DFT results

Within GGA-PBE, K2Y2SO3 (space group Pm) (remark: doubtful: it includes the strain energy of another functional's geometry) is found to have a mixing enthalpy with respect to R-3m KYS2 and R-3m KYO2 of 72.99 meV per atom.